Task: estimate the rev-vdW-DF2 result for SiHN(CH3)2(ads) → N(CH3)2(ads) + SiH(ads) on ScSi(010) (Sc/Si termination, cell axes c < a < b).
Answer: breaking N-Si bond distance at the TS 2.56 angstrom, ν‡ (magnitude of the imaginary frequency, fixed slab) 177 1/cm, transition-state net Bader charge of the adsorbate -1.06 e and ZPE correction to Ea,fwd -0.06 eV